Calculated properties

HSE06 with spin-orbit coupling where it matters, at 300 K predicts that Si₈BC₈P (#156) has a HSE06 density-of-states hole mass mdh of 1.04 m_0.
HSE06 predicts that LiZnInAsP (Pmm2) has a HSE06 density-of-states hole mass mdh of 0.40 m_0, an n-type DOS effective mass md* at the HSE06 level of 0.10 m_0, a p-type Fermi surface complexity factor calculated with the HSE06 hybrid functional of 2.1, a mh* in the lightest direction (HSE06) of 0.11 m_0, a HSE06 hole effective mass along the heaviest direction of 2.63 m_0 and a HSE06 minimum direct VB1–VB2 splitting near the VBM of 0.17 eV.
HSE06 gives tetragonal PbTiO₃ a HSE06 density-of-states hole mass mdh of 0.94 m_0, a p-type Fermi surface complexity factor calculated with the HSE06 hybrid functional of 2.2, a mh* in the lightest direction (HSE06) of 0.46 m_0, a HSE06 hole effective mass along the heaviest direction of 1.03 m_0, a HSE06 minimum direct VB1–VB2 splitting near the VBM of 2.43 eV and an assured valence-band Fermi surface complexity factor Nv*K* from HSE06 of 2.2.
HSE06 with spin-orbit coupling where it matters, at 300 K gives Ge5S18 (P2) (carriers: holes) a HSE06 density-of-states hole mass mdh of 4.63 m_0.
HSE06 predicts that Zn₄In₂As₃I₅ (#38) has a HSE06 density-of-states hole mass mdh of 1.13 m_0, an n-type DOS effective mass md* at the HSE06 level of 0.18 m_0, a p-type Fermi surface complexity factor calculated with the HSE06 hybrid functional of 2.5, a mh* in the lightest direction (HSE06) of 0.23 m_0, a HSE06 hole effective mass along the heaviest direction of 11.7 m_0 and a HSE06 minimum direct VB1–VB2 splitting near the VBM of 0.13 eV.
HSE06 with spin-orbit coupling where it matters, at 300 K gives TiSnO3 (P-31c) (carriers: holes) a HSE06 density-of-states hole mass mdh of 0.47 m_0.
HSE06 with spin-orbit coupling where it matters, at 300 K predicts that BaIn₂P₂ (#194) (carriers: holes) has a HSE06 density-of-states hole mass mdh of 0.23 m_0.
HSE06 with spin-orbit coupling where it matters, at 300 K predicts that Be₂SnGeP₄ (#82) has a HSE06 density-of-states hole mass mdh of 0.46 m_0.